When a neutral Pt-on-Te antisite defect (site 1 of 2) in ordered PtS0.25Se1.25Te0.5 (#1) (24-atom supercell, referenced to the pure elements) is calculated with rVV10, the formation energy E_f is 1.1 eV. When Al on the Ni site (site 1 of 2) in Ni3GeS4 (#121) (1/12 substitution) is calculated with PET-OMat-S (machine-learned potential), the energy of substitution is -1.0 eV. When a sheet of MoO2Cl2 (#9) (2 layers thick) is calculated with r2SCAN+rVV10, the electron affinity is 5.9 eV. We ran rev-vdW-DF2 on a sheet of Janus SnSSe (#156) (3 layers thick) and found that its hole effective mass (harmonic mean over directions) is 0.416 mₑ. When SnTe3 (100) (#129) (8.8 Å slab) is calculated with HSE06, the WF is 4.6 eV. When VCrRuGa (110) (#216) (4.2 Å slab) is calculated with r²SCAN (remark: doubtful), the magnetic moment per atom is 0.5 μB/atom. When ScIrGa (10-10) (#189) (12.1 Å slab) is calculated with r2SCAN+SOC, the density of states N(E) averaged over approximately EF ± 0.2 eV is 0.656 states/eV per atom. When ScHfZr2Ti4 (#38) is calculated with r²SCAN, the cell volume per atom is 20 A^3/atom. When CaLaCuGa (#216) is calculated with rMS-RPBEl, the density of states N(E) averaged over approximately EF ± 0.2 eV is 0.662 states/eV per atom and the average Fermi velocity is 4.521 10⁵ m/s. When MgCd3SeTe3 (P3m1) is calculated with LDA, the computed width of the largest electronic gap close to EF is 0.377 eV and the computed energy separation between the highest filled and lowest empty states is 0.377 eV. When Si2CGe (010) (#8) (5.0 Å slab) is calculated with PET-MAD-S 1.6 (machine-learned potential), the surface energy is 1.3 J/m2. When Cu on the Nb site (site 2 of 2) in NbSe2 (#194) (1/12 substitution) is calculated with MACE-MPA-0 (machine-learned potential) (remark: doubtful: it includes the strain energy of another functional's geometry), the energy of substitution is 3.3 eV. We ran PBEsol on Cs2BiF6 (111) (#225) (21.5 Å slab) (remark: doubtful: the average over energy may be far from the value at the Fermi level itself, and can even change the other way) and found that its density of states N(E) averaged over approximately EF ± 0.2 eV is 0.542 states/eV per atom. When Nb substituting for Sn in rock-salt SnSe (Fm-3m) (1 in 16) is calculated with HSE06 (remark: doubtful: it includes the strain energy of another functional's geometry), the energy of substitution is 0.5 eV. We ran HSE06 on Zr2Ta3Ge4 (100) (#14) (13.0 Å slab) and found that its density of states N(E) averaged over approximately EF ± 0.2 eV is 0.344 states/eV per atom. We ran HSEsol on a sheet of SnGeTe2 (remark: doubtful) and found that its valence band maximum below the vacuum level is 4.5 eV.